* amorphous In-Ga-Zn oxide (In:Ga:Zn = 2:1:2), O atom (of a hydroxyl; neighbours Zn at 1.92 Å (which has 4 O), In at 2.18 Å (5 O); H at 0.990 Å; 0.99 Å from the defect) at interstitial H (charge +1; as a hydroxyl; nearest metals Zn at 2.4 Å, In at 2.5 Å, Ga at 2.5 Å, Ga at 2.5 Å and Zn at 2.6 Å): HSE06 on r2SCAN geometries (remark: such values missed their lab check; a learned potential made the glass) ¹⁷O C_Q -5.04 MHz, EFG asymmetry parameter η 0.31
* wurtzite AlN, N_Al center, net charge 0 e: r²SCAN Bader charge of one N atom 0.0 Å from the defect center -0.21 e, Bader charge of one N atom 1.5 Å from the defect center -1.55 e, average Bader charge of 2 N atoms 1.6 Å from the defect center -1.57 e, Bader charge of one Al atom 2.3 Å from the defect center 2.40 e, Bader charge of one Al atom 2.4 Å from the defect center 2.40 e, average Bader charge of 2 Al atoms 2.7 Å from the defect center 2.39 e